crystal, symmetry, functional, result
AgInTeSe, I2₁2₁2₁, HSE06 hybrid DFT, calculated minimum direct band gap 0.95 eV; calculated band gap with SOC 0.77 eV; calculated Eg^dir (with SOC) 0.77 eV
hexagonal elpasolite Cs2NaAlF6, R-3m, GW (G0W0 from r²SCAN), calculated minimum direct band gap 11.72 eV; VBM quasiparticle weight Z 0.82; QP renormalization factor Z_CBM 0.90; calculated band gap with SOC 11.69 eV; calculated Eg^dir (with SOC) 11.72 eV
K₂Th₂S₅, Cmce, HSE06 hybrid DFT, calculated minimum direct band gap 2.00 eV; calculated band gap with SOC 1.86 eV; calculated Eg^dir (with SOC) 1.86 eV
RuPO₄, Cmcm, HSE06 hybrid DFT, calculated minimum direct band gap 2.43 eV
SrAg₂GeSe₂S₂, C2, HSE06 hybrid DFT, calculated minimum direct band gap 1.23 eV; calculated band gap with SOC 1.07 eV
LaHAt₂, P6₃/mmc, HSE06 hybrid DFT, calculated minimum direct band gap 3.55 eV; calculated band gap with SOC 2.80 eV; calculated Eg^dir (with SOC) 2.82 eV
MoFeSi, F-43m, HSE06 hybrid DFT, calculated minimum direct band gap 0.97 eV; calculated band gap with SOC 0.29 eV; calculated Eg^dir (with SOC) 0.95 eV
KTl₂TiCl₆, P1̄, HSE06 hybrid DFT, calculated minimum direct band gap 2.74 eV; calculated band gap with SOC 2.55 eV
Na₃InBr₆, P3̄1c, HSE06 hybrid DFT, calculated minimum direct band gap 4.12 eV; calculated band gap with SOC 3.96 eV; calculated Eg^dir (with SOC) 3.96 eV
Li₅Mn₃Fe₂O₁₀, P1̄, HSE06 hybrid DFT, calculated minimum direct band gap 2.92 eV
C17H16BrNO3S, P-1, HSE06 hybrid DFT, calculated minimum direct band gap 4.13 eV; calculated band gap with SOC 4.13 eV
TlMgCrF₆, Ima2, HSE06 hybrid DFT, calculated minimum direct band gap 5.45 eV; calculated band gap with SOC 5.41 eV